Computed values

compound & symmetry & functional & magnetic moment per atom [μ_B/atom] \\
\hline
GdOF & P4/nmm & DD-RSH-CAM & 2.3 \\